Crystal & Method & Result \\
\hline
cubic RbH(100)/B1 MgO(100) stack & r2SCAN+rVV10 & work of separation 0.350 J/m²; shortest distance across 2.48 Å; interface dipole -1.62 eV \\
NaCl-type LiH(100)/cubic Ge(111) stack, fit 3 & r2SCAN+rVV10 & work of separation 0.765 J/m²; shortest distance across 1.65 Å; interface dipole -1.28 eV \\
Pm-3m ErMg(110) on P6/mmm TaB2(10-11) & r2SCAN+rVV10 & work of separation 2.93 J/m²; shortest distance across 2.42 Å; contact potential -0.703 eV \\
monoclinic As$_2$Te$_3$(100)/orthorhombic KO(111) stack & r2SCAN+rVV10 & work of separation 0.275 J/m²; shortest distance across 3.10 Å; interface dipole 2.00 eV \\